Computed values

Formula, System, Functional, Remark, Result
the aqueous cleavage of the Si-P bond of SiH2(OH)-PH2 (a cluster model of phosphorus-doped silicon) by HF, "3 further explicit waters, etchant at 1 mol/L, associative path", DLPNO-CCSD(T)/CBS//B3LYP-D4 plus ωB97M-V/SMD solvation, "this method missed its lab check; in ωB97M-V/SMD it lies below a neighboring minimum, so is no barrier from that side", free-energy change from the separated reactants to the second transition state (Si–P bond scission accompanied by hydrogen transfer) at 25 °C 58.1 kJ/mol
Si-N bond breaking in silicon nitride (modeled by the cluster Si(NHSiH3)3-NH2) by an aqueous etchant of HF plus HCl, "associative mechanism, 3 additional explicit waters, preformed etchant complex at 1 mol/L", PBE0-D3(BJ)/SMD//B3LYP-D4, "this method missed its lab check; in ωB97M-V/SMD it lies below a neighboring minimum, so is no barrier from that side", "TS2 free energy referenced to the free reactants (H-transfer step, T = 25 °C) -56.7 kJ/mol"
Si-O bond breaking by HCl in the water-solvated Si(CH3)(OH)2-OSiH3 cluster model of a low-permittivity organosilicate, "associative mechanism, 3 additional explicit waters, preformed etchant complex at 1 mol/L", ωB97M-V/SMD//B3LYP-D4, "this method missed its lab check; in ωB97M-V/SMD it lies below a neighboring minimum, so is no barrier from that side", "ΔG of TS2 vs. separated reactants (Si–O cleavage, 25 °C) 82.6 kJ/mol"
aqueous cleavage of the Si-O bond of Si(OH)2-O in the ring Si(OH)2O(Si(OH)2O)3 (a cluster model of SiO2) by HF, "3 added explicit waters, c(etchant) = 1 mol/L, along the associative path", ωB97M-V/C-PCM//B3LYP-D4, "this method missed its lab check; in ωB97M-V/SMD it lies below a neighboring minimum, so is no barrier from that side", "TS2 free energy referenced to the free reactants (H-transfer step, T = 25 °C) 32.9 kJ/mol; Gibbs energy ΔG of transition state 3 (hydrogen transfer step) with respect to infinitely separated reactants at 25 °C 36.2 kJ/mol"
acid-promoted hydrolysis of the Si–C linkage in Si(OH)3–CH2CH2SiH3 (model compound for SiC or SiCO) with aqueous H3O⁺, "microsolvated by 3 additional H2O, c(etchant) = 1 mol/L, dissociative path", PBE0-D3(BJ)/SMD//B3LYP-D4, "this method missed its lab check; no saddle was found, so a constrained structure stands in for it; probably too high, as the hydronium must stay beside the bond", G(TS2) − G(separated reactants) for the Si–O bond-forming and H-transfer step at 25 °C 114.5 kJ/mol
aqueous cleavage of the P-O bond of PO(OH)2-OPO(OH)2 (a cluster model of phosphosilicate glass) by HF with H3O⁺, "associative mechanism, 3 additional explicit waters, preformed etchant complex at 1 mol/L", ωB97M-V/C-PCM//B3LYP-D4, "this method missed its lab check; in ωB97M-V/SMD it lies below a neighboring minimum, so is no barrier from that side", "TS2 free energy referenced to the free reactants (H-transfer step, T = 25 °C) 44.5 kJ/mol"
water-induced Ge–Ge bond scission in the GeH(GeH3)(OH)-GeH3 cluster model of germanium in aqueous solution, "microsolvated by 3 additional waters, in pure water, direct adduct-free channel", PBE0-D3(BJ)/SMD//B3LYP-D4, "this method missed its lab check; in ωB97M-V/SMD it lies below a neighboring minimum, so is no barrier from that side", "TS2 free energy referenced to the free reactants (H-transfer step, T = 25 °C) 120.9 kJ/mol"
F⁻ attack on a SiH(OH)2-GeH3 cluster representing SiGe with Si–Ge bond rupture in aqueous medium, "3 added explicit waters, c(etchant) = 1 mol/L, along the associative path", ωB97M-V/SMD//B3LYP-D4, "this method missed its lab check; in ωB97M-V/SMD it lies below a neighboring minimum, so is no barrier from that side", "ΔG of TS2 vs. separated reactants (Si–Ge cleavage, 25 °C) 25.0 kJ/mol"
aqueous cleavage of the Hf-O bond of Hf(OH)3-OTi(OH)3 (a cluster model of doped or mixed HfO2) by HF with H3O⁺, "with 3 extra waters treated explicitly, 1 mol L⁻¹ preassembled etchant, metal first coordinates the incoming group", LC-ωPBE-D3(BJ)/SMD//B3LYP-D4, "this method missed its lab check; in ωB97M-V/SMD it lies below a neighboring minimum, so is no barrier from that side; includes the metal's uptake of water; the metal may hold too few waters; forms with a further bridge, which can be much lower, were left out", free energy at 25 °C of the second activated complex (2 hydrogen transfers) relative to the sum of the individual reactant free energies -91.4 kJ/mol
Si–O scission in Si(OH)3-OH by HF(aq), "2 added explicit waters, c(etchant) = 1 mol/L, along the associative path", PBE0-D3(BJ)/SMD//B3LYP-D4, "this method missed its lab check; in ωB97M-V/SMD it lies below a neighboring minimum, so is no barrier from that side", free energy at 25 °C of the second activated complex (2 hydrogen transfers) relative to the sum of the individual reactant free energies 48.7 kJ/mol
Ge–Si scission by OH⁻(aq) in SiGe underneath its native oxide (cluster model: Ge(OSiH3)2(SiH3)-SiH3), "3 added explicit waters, c(etchant) = 1 mol/L, along the associative path", ωB97M-V/SMD//B3LYP-D4, "this method missed its lab check; no saddle was found, so a constrained structure stands in for it", "ΔG of TS2 vs. separated reactants (Ge–Si cleavage, 25 °C) 68.9 kJ/mol"
the aqueous cleavage of the Sb-O bond of Sb(OH)2-OSb(OH)2 (a cluster model of the native oxide of a III-V compound of Sb) by water, "3 further explicit waters, in pure water, associative path", r²SCAN-D4/SMD//B3LYP-D4, "this method missed its lab check; in ωB97M-V/SMD it lies below a neighboring minimum, so is no barrier from that side", "TS2 free energy referenced to the free reactants (H-transfer step, T = 25 °C) 44.4 kJ/mol"